Calculated properties

Within r2SCAN+U, 2H-NiBaO3 is found to have a density of 6.13 g/cm³ and an energy relative to competing phases of -69 meV per atom.
SnLi2N2 (P-3m1, #164) was studied in r2SCAN+rVV10, where its density equals 5.38 g/cm³, its energy relative to competing phases equals -81 meV per atom and its E_coh equals 3.69 eV/atom.
Within r2SCAN+U+rVV10, CoMgO2 (P4/mmm, #123) is found to have a density of 5.09 g/cm³ and an energy relative to competing phases of -1 meV per atom.
Pb2Tl2Te3 (C2/c, #15) was studied in r2SCAN+rVV10, where its density equals 7.86 g/cm³, its energy relative to competing phases equals 84 meV per atom and its E_coh equals 2.96 eV/atom.
Within revTPSS, Cu8HfMg3 (P3m1, #156) is found to have a density of 7.55 g/cm³ and an electronic density of states at the Fermi level N(EF) of 0.53 per eV per atom.
TiCu3S4 (I-42m, #121) was studied in r2SCAN+rVV10, where its density equals 4.19 g/cm³, its energy relative to competing phases equals 38 meV per atom, its E_coh equals 4.43 eV/atom and its electronic density of states at the Fermi level N(EF) equals 0.76 per eV per atom.
1T-ZrS2 was studied in optB86b-vdW, where its density equals 3.83 g/cm³ and its energy relative to competing phases equals -40 meV per atom. In the lab, it shows a density of 3.87 g/cm³ (C6 (CdI2 type), 298 K).
Within r2SCAN+rVV10, HfTl2SeS2 (P21/m, #11) is found to have a density of 7.80 g/cm³, an energy relative to competing phases of -6 meV per atom and an E_coh of 4.51 eV/atom.
MoBa3N3 (R-3, #148) was studied in r2SCAN meta-GGA, where its density equals 5.67 g/cm³, its energy relative to competing phases equals 59 meV per atom, its E_coh equals 4.60 eV/atom and its electronic density of states at the Fermi level N(EF) equals 0.44 per eV per atom.
Within r2SCAN meta-GGA, Mn6GeSi (P4/mmm) is found to have a density of 7.19 g/cm³, an energy relative to competing phases of 0 meV per atom, an E_coh of 3.71 eV/atom and an electronic density of states at the Fermi level N(EF) of 0.43 per eV per atom.
Bi2MgTe4 (R-3m) was studied in r2SCAN+rVV10, where its density equals 6.94 g/cm³, its energy relative to competing phases equals 11 meV per atom and its E_coh equals 2.89 eV/atom.
Within r2SCAN+U, LaNiB3O7 (Cmme) is found to have a density of 5.19 g/cm³ and an energy relative to competing phases of -26 meV per atom.
Within DFT (PBEsol), PtCo2Te6 (P-31m, #162) is found to have a density of 8.83 g/cm³, an energy relative to competing phases of 10 meV per atom and an electronic density of states at the Fermi level N(EF) of 0.45 per eV per atom.
MoScB2 (Amm2, #38) was studied in r2SCAN meta-GGA, where its density equals 5.91 g/cm³, its energy relative to competing phases equals 53 meV per atom, its E_coh equals 6.13 eV/atom and its electronic density of states at the Fermi level N(EF) equals 0.35 per eV per atom.
Within r2SCAN meta-GGA, Ga3Pd5 (Pbam, #55) is found to have a density of 10.55 g/cm³, an energy relative to competing phases of 13 meV per atom, an E_coh of 4.25 eV/atom and an electronic density of states at the Fermi level N(EF) of 0.39 per eV per atom.
PbTi2C (P63/mmc, #194) was studied in r2SCAN meta-GGA, where its density equals 8.39 g/cm³, its energy relative to competing phases equals -33 meV per atom, its E_coh equals 5.63 eV/atom and its electronic density of states at the Fermi level N(EF) equals 0.51 per eV per atom. In the lab, PbTi2C (P63/mmc) shows a density of 8.55 g/cm³ (theoretical density from lattice parameters).
Within r2SCAN meta-GGA, BaSiN2 (Cmce) is found to have a density of 5.27 g/cm³, an energy relative to competing phases of -132 meV per atom and an E_coh of 5.43 eV/atom.
Within r2SCAN meta-GGA, LiCo3O6 (C2/m) is found to have a density of 4.77 g/cm³, an energy relative to competing phases of 51 meV per atom and an E_coh of 4.63 eV/atom.
W2NaK3O8 (C2/c, #15) was studied in r2SCAN+rVV10, where its density equals 4.56 g/cm³, its energy relative to competing phases equals 4 meV per atom and its E_coh equals 5.48 eV/atom.
TlHf2C MAX phase was studied in r2SCAN meta-GGA, where its density equals 13.41 g/cm³, its energy relative to competing phases equals -41 meV per atom, its E_coh equals 6.33 eV/atom and its electronic density of states at the Fermi level N(EF) equals 0.23 per eV per atom. As measured, TlHf2C (P63/mmc) has a density of 13.65 g/cm³ (M2AX (211 MAX phase), theoretical density from lattice parameters).
SnCsS3 (P-1, #2) was studied in r2SCAN+rVV10, where its density equals 3.83 g/cm³, its energy relative to competing phases equals -13 meV per atom and its E_coh equals 3.57 eV/atom. As measured, it has a density of 3.78 g/cm³ (triclinic, single crystal, calculated from X-ray cell).
Within r2SCAN meta-GGA, PtCo2 (I4/mmm, #139) is found to have a density of 13.92 g/cm³, an energy relative to competing phases of 69 meV per atom, an E_coh of 5.10 eV/atom and an electronic density of states at the Fermi level N(EF) of 0.76 per eV per atom.
Within r2SCAN+rVV10, Hg3K2Ge2Se8 (Aea2, #41) is found to have a density of 5.63 g/cm³, an energy relative to competing phases of -16 meV per atom and an E_coh of 2.85 eV/atom. In the lab, Hg3K2Ge2Se8 (orthorhombic) shows a density of 5.659 g/cm³ (from X-ray cell).
Within r2SCAN+rVV10, AlSb2Se2Br4 (P-1, #2) is found to have a density of 4.40 g/cm³, an energy relative to competing phases of 1 meV per atom and an E_coh of 3.07 eV/atom.
Within r2SCAN meta-GGA, Sr2Ba4B36NH (Cm, #8) (no spin) is found to have a density of 3.93 g/cm³, an E_coh of 5.96 eV/atom and an electronic density of states at the Fermi level N(EF) of 0.004 per eV per atom.
Within HSE06 hybrid DFT, VIr2Ti6Sr7O24 (P1, #1) is found to have a density of 6.03 g/cm³ and an energy relative to competing phases of 93 meV per atom.
Within r2SCAN meta-GGA, Mg2ZnSb2 (P3m1) is found to have a density of 4.81 g/cm³, an energy relative to competing phases of 19 meV per atom and an E_coh of 2.34 eV/atom.
Within r2SCAN meta-GGA, Zr3Ca2O8 (C2/m, #12) is found to have a density of 4.30 g/cm³, an energy relative to competing phases of 59 meV per atom and an E_coh of 6.95 eV/atom.
Within r2SCAN meta-GGA, Bi3Hg3Pu2 (P-4m2, #115) is found to have a density of 13.02 g/cm³, an energy relative to competing phases of 54 meV per atom, an E_coh of 2.19 eV/atom and an electronic density of states at the Fermi level N(EF) of 0.98 per eV per atom.
Ca7MnV8O16 (C2) was studied in HSE06 hybrid DFT, where its density equals 4.55 g/cm³ and its energy relative to competing phases equals 32 meV per atom.
Bi3SbSe6 (P21/m) was studied in r2SCAN+D4, where its density equals 6.88 g/cm³ and its energy relative to competing phases equals 22 meV per atom.
Within DFT (PBEsol), ZnY4N3 (P63/mmc, #194) is found to have a density of 5.74 g/cm³, an energy relative to competing phases of 77 meV per atom and an electronic density of states at the Fermi level N(EF) of 0.37 per eV per atom.